Calculated properties

With a tunnelling model on HSE06 + spin-orbit coupling, we obtain for boron replacing silicon at site 1 (surrounded by 2 Ge and 2 Si) in atomic layer 1 of sample 2 of an amorphous Ti$_{0.33}$(Si,Ge)0.67 contact on Si$_{0.5}$Ge$_{0.5}$ a log10 of the contact resistivity in Ω cm² of -9.21.
With DFT-r2SCAN, we obtain for a Σ9(114) grain boundary in Mo, second form, with its roomy atom taken out and its tight atom taken out a segregation energy per defect of -3.16 eV, a boundary energy of 2.202 J/m² and an excess volume of 0.323 Å.
With r²SCAN (VASP, relaxed, cells: 2, spin orbit: False), we obtain for a-Mo$_{0.33}$Si$_{0.67}$/Si (contact sample 4, dopant: Sb_Si, plane 2, site 1, NN: 4 Si) a segregation energy from the bulk of -0.7 eV, a shift of the electron barrier of -0.324 eV and a volume added by the dopant of 8.31 Å³.
Calculations on the elimination of CF$_2$ from F$_3$Si-CF$_3$ with MP2 (PySCF, basis: jun-cc-pV(Q+d)Z) yield a reaction energy of 0.474 eV.